First-principles data

- strontium gold phosphide SrAuP (space group P2₁3): PBEsol computed energy gap 0.54 eV
- Au-Ag-In compound Au₃Ag₂In₂ (space group C2/m), (110) face, 7.6 Å thick: r2SCAN computed energy gap 0.00 eV
- In₄Se₃S (space group Pm), nanosheet, N = 2 layers: HSE06+D3 computed energy gap 1.94 eV
- Ti-Ni-Cu compound TiNiCu₂ (space group P2₁/m), (010) face, 7.5 Å thick: HSE06 computed energy gap 0.00 eV